Calculated properties

NaCaNi4In4 in P-1 by r2SCAN+rVV10 -> density of states N(E) averaged over approximately E_F ± 0.4 eV 0.583 states/eV per atom, NaNi2In2–CaNi2In2 mixing energy (C2/m endmembers as reference) -1.372 meV per atom
C15 YbCo2 by LDA (remark: 4f moments left out) -> density of states N(E) averaged over approximately E_F ± 0.4 eV 1.408 states/eV per atom, spin polarization near the Fermi level -48.00 %, largest atomic spin magnetic moment 0.912 Bohr magnetons
Nb14WPt in Cmmm, neutral Nb vacancy (site 3 of 6), 32-atom cell by r2SCAN+D3(BJ) -> density of states N(E) averaged over approximately E_F ± 0.4 eV 0.976 states/eV per atom
Ti2Pd9Al in P4/mmm, substitutional Ga impurity at the Al site, 1/4 substitution by r2SCAN+SOC -> density of states N(E) averaged over approximately E_F ± 0.4 eV 0.439 states/eV per atom
YWO4 in C2/c, neutral vacant W site, 24 atoms/cell by BLYP -> density of states N(E) averaged over approximately E_F ± 0.4 eV 0.463 states/eV per atom
La2Ag3CuSn4 in P-4m2, neutral Ag-on-Sn antisite (site 2 of 3), 30-atom cell by r2SCAN -> density of states N(E) averaged over approximately E_F ± 0.4 eV 0.372 states/eV per atom
ZrPtSe2Te2 in P-3m1 by rVV10 -> density of states N(E) averaged over approximately E_F ± 0.4 eV 0.373 states/eV per atom
Ca4Ti4O11 in Pm, neutral Li interstitial, 38-atom cell by r2SCAN -> density of states N(E) averaged over approximately E_F ± 0.4 eV 0.236 states/eV per atom, spin polarization near the Fermi level 23.11 %, M_tot per cell 0.912 Bohr magnetons, largest atomic spin magnetic moment 0.170 Bohr magnetons
Pt2Al3 in P-3m1, substitutional Ta impurity at the Al site (6-fold site), 1/18 substitution by r2SCAN+D3(BJ) -> density of states N(E) averaged over approximately E_F ± 0.4 eV 0.214 states/eV per atom
KNa2NiO2 in I4/mmm by mBEEF (remark: doubtful: the run may have ended in a false, metastable or unconverged electronic or spin state) -> density of states N(E) averaged over approximately E_F ± 0.4 eV 0.453 states/eV per atom, spin polarization near the Fermi level -100 %, largest atomic spin magnetic moment 0.747 Bohr magnetons
4Hb-TaSe2 in P63/mmc, Fe substituting for Ta (site 2 of 2), 1 in 12 by BEEF-vdW -> density of states N(E) averaged over approximately E_F ± 0.4 eV 0.438 states/eV per atom
Ba2ZrFeO6 in I4/mmm, neutral vacant Ba site, 30 atoms/cell by GAM -> density of states N(E) averaged over approximately E_F ± 0.4 eV 0.278 states/eV per atom, spin polarization near the Fermi level 26.36 %, M_tot per cell 10.02 Bohr magnetons, largest atomic spin magnetic moment 3.049 Bohr magnetons
HfZrSbAs in P6_3mc by optB86b-vdW -> density of states N(E) averaged over approximately E_F ± 0.4 eV 0.317 states/eV per atom
HfZr5Al6 in Ima2, far pair by HISS -> density of states N(E) averaged over approximately E_F ± 0.4 eV 0.479 states/eV per atom
Al4Zr2C5 in R-3m by BEEF-vdW -> density of states N(E) averaged over approximately E_F ± 0.4 eV 0.172 states/eV per atom
θ-TaN in P-6m2, substitutional Ni impurity at the Ta site, 1/18 substitution by r2SCAN+rVV10 -> density of states N(E) averaged over approximately E_F ± 0.4 eV 0.129 states/eV per atom